Computed values

WPtSn2S3Se5 (#6) | r2SCAN+rVV10 (remark: doubtful: it relaxed to a cell whose proportions differ from the given one's by over 8%) | K_0: 33 GPa
potassium beryllium phosphide KBeP (#187) | PBEsol | electron band mass: 0.50 mₑ